DFT results

CHGNet 0.3.0 (machine-learned potential) gives Ir3Ru2NiSc6 [C2/m] (+2% axial strain in the [010] direction) (remark: without LO-TO splitting) a highest optical phonon frequency at Γ of 185 cm⁻¹.
DFT (r2SCAN) predicts that In2HgSrGe [I4mm] (-1.6% (110) biaxial strain) (remark: without LO-TO splitting) has a highest optical phonon frequency at Γ of 194 cm⁻¹.